- wurtzite AlN, +1% equibiaxial strain in (10$\bar{1}$0), other strain components zero: PBE+D4 electron effective mass 0.30 m_e
- YAlN2 [P3m1], -3% biaxial strain in the (0001) plane: LDA electron effective mass 0.28 m_e
- B2NP [P3m1]: r²SCAN electron effective mass 0.40 m_e
- NaNGeO [R3m, rhombohedral]: r²SCAN electron effective mass 0.37 m_e